Calculations on gaseous MoO2F⁻ (singlet, anion of: fluorodioxomolybdenum) with ωB97M-V//ωB97X-D3(BJ) yield a singlet-to-triplet electronic energy change of 0.18 eV.
Calculations on the etch step *NH + HCl(g) → Cl (on 1 Ga) + *NH-H (HCl splitting its H-Cl bond) on GaN(101̄0) with all outermost Ga and N atoms singly capped by F and H respectively (0.99 nm² surface cell) with rev-vdW-DF2//r2SCAN+rVV10 (remark: not checked against measurements) yield an activation energy E_a with respect to the adsorbed reactant state of 1.90 eV, a transition state energy E_TS referenced to the free reactants of 1.48 eV and a reverse barrier of 0.47 eV.
With DFT (r2SCAN), we obtain for Au replacing Mo at the peak of the γ-surface path for a 1/2[111̄] displacement on (112) in Mo (Im3̄m, cubic) (remark: not checked against measurements) an E_seg at the site nearest the fault plane, negative for binding of -1.145 eV.
Calculations on the fragmentation of gaseous YCl₃(OH₂)⁺ to YCl₂(OH₂)⁺ and a neutral Cl atom with ωB97M-V//ωB97X-D3(BJ) (remark: not checked against measurements) yield a ΔE_diss(0 K) of 1.24 eV.
With optB88-vdW//r2SCAN+rVV10, we obtain for the reaction O-H* + HfCpCl3 → O-Hf(C5H5)Cl2* + HCl (HfCpCl3 = trichloro(cyclopentadienyl)hafnium) at a full inhibitor layer of acetic acid (bound by AcOH + OH* → C2H3O2* + H2O; 3.4 per nm²) on amorphous SiO2 with 4.1 OH per nm² (1.45 nm² cell) (remark: not checked against measurements; an unconfirmed saddle; one patch of a glass that a learned potential made; the slab has a lower form) a ΔE_TS (vs. separated reactants) of 0.52 eV, a reaction barrier from the adsorbed state of 1.57 eV and an E_TS(inhibited) − E_TS(uninhibited), each at its best site of 1.06 eV.
With ωB97X-D3(BJ), we obtain for gaseous Mg(vinyl)Cl⁻ (doublet, anion of: chloro(vinyl)magnesium) an energy of zero-point vibrations of 1.123 eV, a lowest vibrational frequency in the harmonic approximation of 45 cm⁻¹ and a highest vibrational frequency in the harmonic approximation of 3116 cm⁻¹.
Calculations on an isolated Ir adatom on Ta(110) under 3% biaxial tensile strain with DFT-PBEsol (remark: the same calculation in r2SCAN+rVV10 missed its lab check on metal adatoms) yield a ΔE_ads from the free atom (negative = exothermic) of -8.990 eV.
With rev-vdW-DF2, we obtain for the bond scission of adsorbed Rh(CH₂CHCHCH₂) that gives Rh(CH₂CHCHCH)* and H* on rhodium (111) (remark: this method puts whole depositions too far uphill) a reaction energy relative to isolated adsorbed species, without coadsorbate interactions of -0.21 eV.
With r2SCAN+rVV10, we obtain for GeCl4 adsorbed on bare NiAl(110) (coverage 1.08 per nm², intact) (remark: at best metastable, as a reacted form is lower in r2SCAN+rVV10) a q_ads (Bader, net) of -0.06 e and a change in surface work function due to the adsorbate of -0.17 eV.
Calculations on the gas-phase protolysis Rh(cod)Cp + HCOOH → Rh(HCOO)(cod) + CpH (cod: 1,5-cyclooctadiene) with r2SCAN-D4//ωB97X-D3(BJ) (remark: the same calculation in ωB97M-V missed its lab check on transition metals' reaction enthalpies) yield a 298 K reaction enthalpy of 61.4 kJ mol⁻¹.
With r2SCAN molecular dynamics, we obtain for a struck Si lattice atom in Si (Fd3̄m, cubic) (E_PKA = 20.6 eV, one run, T = 0 K, 144 atoms, CN = 4 (Si), initial velocity along [0.78 0.26 1], 25° off the PKA→bonded neighbor vector, impact parameter b = 0.9 Å to Si 3.7 Å ahead) a kinetic energy of the primary knock-on atom at 37.51 fs of 3.54 eV, a kinetic energy of the primary knock-on atom at 55.03 fs of 0.96 eV and a kinetic energy of the primary knock-on atom at 81.7 fs of 0.08 eV.
Calculations on atomic O adsorbed on amorphous Al2O3 with 7.2 OH per nm² (coverage 0.90 per nm²) with ωB97M-V//r2SCAN+rVV10 (remark: not checked against measurements; one small patch, and a learned potential made the glass; the surface is metastable, as it has a lower form; at best metastable, as a reacted form is lower in r2SCAN+rVV10; a bond of the surface opens) yield an adsorption energy E_ads (negative = exothermic) of -1.75 eV and an adsorption energy E_ads, with ½ E(O₂) as the adsorbate reference of 0.93 eV.
With r2SCAN + T-matrix and Boltzmann transport, we obtain for As on Ga's site in ZnInGaO4 (R3m) (ordered model, neutral, 1e20 defects/cm³, 300 K, relaxation-time approximation) (remark: this method missed its lab check; the real, disordered material conducts heat much less well; rough, as an atom is too loosely held to be harmonic) a 50% accumulation frequency of the lattice thermal conductivity of 1.3 THz and a mean free path below which phonons carry 50% of the heat of 250 nm.
Calculations on an O atom (bonded to 1 Ga and 2 Zn; 2.79 Å from the defect) at an O vacancy holding one H (charge -1; as H on metal; the missing O was bonded to 2 Ga and 1 Zn; nearest metals Ga at 1.8 Å, Zn at 1.9 Å, Ga at 2.7 Å, Ga at 3.1 Å and Ga at 3.4 Å) in In-Ga-Zn oxide (amorphous, 1:1:4 metal atomic ratio) with DFT (r2SCAN) (remark: not checked against measurements; a learned potential made the glass; it may ionize in a larger cell; metals trap two of the electrons, and in HSE06 such forms are almost never as stable as charge +1; without the cell's charged background, about 0.2 eV higher per unit of positive charge; with the core hole its sign may differ) yield an initial-state chemical shift of the O 1s binding energy from its mean in the defect-free film of -0.05 eV and a defect-induced initial-state shift in the O 1s binding energy of the same atom of 0.22 eV.
With DFT-PBEsol, we obtain for Be migration by the interstitial mechanism in β-Si3N4 (P63/m) (path: the lowest for long-range travel along one line, charge +2) (remark: a rival form or path lies close; not checked against measurements) a lowest principal component of the activation elastic dipole tensor, transition state minus the orientation average of the ground state (positive if the crystal expands) of -8.8 eV, a second-largest eigenvalue of the migration dipole tensor P_sad − ⟨P_gs⟩, ground state averaged over its orientations, positive sign for dilation of -7.8 eV and a maximum eigenvalue of the elastic dipole difference P_saddle − ⟨P_gs⟩, with ⟨ ⟩ the average over orientations (positive = expansive) of -0.1 eV.
With RPBE//PBE0-D3(BJ), we obtain for the gas-phase reaction CH2C(OH)CHCO → CH2CCCO + H2O (remark: the same calculation in ωB97M-V missed its lab check on main-group barriers) a one-step enthalpy of activation, 298 K of 228.0 kJ mol⁻¹.
With ωB97M-V//ωB97X-D3(BJ), we obtain for gaseous PtS (name: platinum monosulfide) a ground-state 2S + 1 value of 3.
Calculations on H2 adsorbed on AlN(0001) with every outermost Al atom capped by NH₂ or NH₃ in a 3:1 ratio, after MoCl₅ reacts at N-H* to give N-MoCl₄* and HCl (1.00 nm² supercell) with transition-state theory on optB88-vdW//r2SCAN+rVV10 (remark: not checked against measurements; the polar slab has an unscreened field; the precursor's own reaction is doubtful) yield a decadic logarithm of the molecular desorption rate constant in s⁻¹ at 150 °C of 12.9, a decadic logarithm of the molecular desorption rate constant in s⁻¹ at 250 °C of 12.8, a decadic logarithm of the molecular desorption rate constant in s⁻¹ at 350 °C of 12.7 and a decadic logarithm of the molecular desorption rate constant in s⁻¹ at 450 °C of 12.5.
Calculations on B bound to the Rh vacancy in RhSi (Pnma, orthorhombic) (B with 3 Si and 2 Rh neighbors, incl. vacancy formation, μ_B from B₂H₆ with H₂ released, μ_Rh from pure Rh) with RPBE on rescaled r2SCAN geometries (remark: not checked against measurements) yield a heat of solution without zero-point correction of 3.68 eV and a solution energy including r2SCAN zero-point energy of 3.35 eV.
Calculations on an In atom (neighbours O at 2.09, 2.11, 2.11, 2.19 and 2.34 Å; nearest metal In at 3.05 Å; 2.17 Å from the defect) at an O vacancy (charge +1; the missing O was bonded to 2 In and 1 Ga; nearest metals Ga at 2.0 Å, In at 2.1 Å, In at 2.2 Å, Ga at 3.7 Å and In at 3.7 Å) in amorphous InGaO_x (In/Ga = 1/1) with HSE06 on r2SCAN geometries (remark: a learned potential made the glass; this form is never the stable one in HSE06) yield a spin-up minus spin-down s-electron count in the atomic PAW sphere of 0.020 electrons, a p-orbital spin population in the atom's PAW sphere of 0.015 electrons and a d spin density integrated over the atom's PAW sphere of 0.005 electrons.
With optB88-vdW on rev-vdW-DF2 geometries, we obtain for an ordered monolayer of the carboxylic acid C5H10O2 (R-COOH → RCOO* + ½ H2, R = butyl) on Ag(111) (clean surface) (remark: not checked against measurements; a small difference, which magnifies errors) an energy change per molecule added on taking the packing density from 3.97 to 4.63 per nm² (negative if energy is released) of -0.2 eV and an energy change per molecule added on taking the packing density from 4.63 to 5.56 per nm² (negative if energy is released) of -1.3 eV.
With DD-RSH-CAM, we obtain for H replacing O (HO) in wurtzite ZnO (remark: this method missed its lab check) a maximum stable charge state of 1 e and a minimum stable charge q_min of 0.00 e.
With ωB97M-V//ωB97X-D3(BJ), we obtain for the gas-phase dissociation MoCl5(SMe2)⁻ → MoCl4(SMe2)⁻ + Cl (remark: not checked against measurements; far from the other functionals) a ΔE_diss(0 K) of 2.80 eV.
With DFT (r2SCAN), we obtain for the fcc Cu(111)/C (6.8 atoms/nm²)/hcp Ru(0001) stack (from bottom to top, interface supercell of 13:12 surface cells, strain no more than 1.4%, close-packed rows 16° off those of the crystal before) (remark: an idealized interface) a Q_Bader/A of the C of -5.7 e/nm².
Calculations on gaseous NiI(NH2) (name: amidoiodonickel) with r2SCAN-D4//ωB97X-D3(BJ) (remark: not checked against measurements; a ground state's spin is unsure) yield an adiabatic ionisation energy to the rearranged cation of 9.62 eV.
Calculations on gaseous MoO2(NH2)2 (name: diamidodioxomolybdenum) with ωB97X-D3(BJ) yield an energy of zero-point vibrations of 1.565 eV.
Calculations on a free-standing (010) film of 6 cation layers cut from polar orthorhombic (Pca21) ZrO2 (polar axis c, with 1 NH3 taken up on each face per 27 Å² cell) with HSE06 on r2SCAN+rVV10 geometries (remark: not checked against measurements; sensitive to the arrangement of H; the k-mesh can miss a band edge) yield a mean electron affinity χ of the two faces, referenced to the bulk conduction band minimum of 0.88 eV.
With ωB97M-V/SMD//B3LYP-D4 with no outer waters, we obtain for the solution-phase exchange [MoO₃(OH)]⁻ + C₂H₆O₂ ⇄ [MoO₃(C₂H₅O₂)]⁻ + H₂O (solvent: water) (ligand, in any protonation state: ethylene glycol) (remark: not checked against measurements, and ωB97M-V/SMD's mean absolute error on binding constants is 8.1 log units) a log_10 K (25 °C) of -1.8 and a standard Gibbs free energy of reaction at 25 °C of 10.4 kJ mol⁻¹.
Calculations on the reaction YF₂(g) → YF(g) + F(g) with PBE0-D3(BJ)//ωB97X-D3(BJ) (remark: not checked against measurements) yield a dissociation energy at 0 K of 6.37 eV.
With DFT-PBEsol, we obtain for neodymium-doped TiO₂ anatase (2 Nd in place of titanium and 1 vacant oxygen site in 8 formula units) (stress-free, lowest-energy arrangement identified) (remark: the same calculation in r2SCAN+rVV10 missed its lab check; the rutile cell is partly reconstructed; the anatase cell is probably only metastable; the anatase cell is partly reconstructed; these methods wrongly put other TiO2 phases below rutile) a total-energy difference (this phase minus rutile) of -126.8 meV per formula unit.
With r2SCAN-D4/SMD//B3LYP-D4 with no outer waters, we obtain for the aqueous conversion of [Zn(C5H7O2)(H2O)4]⁺ (octahedral, singlet, ligand bound by 2 carbonyl O) to [Zn(C5H7O2)(H2O)3]⁺ (trigonal bipyramidal, singlet, ligand bound by 2 carbonyl O) (balanced by liquid water; ligand, in any protonation state: acetylacetonate) (remark: not checked against measurements) a Gibbs energy change under standard-state conditions at 25 °C of 7.4 kJ mol⁻¹.
With ωB97M-V without VV10//ωB97X-D3(BJ), we obtain for gaseous SiFCl2 (name: dichlorofluorosilyl radical) (remark: not checked against measurements) a mean static electronic polarisability of 8.19 Å^3.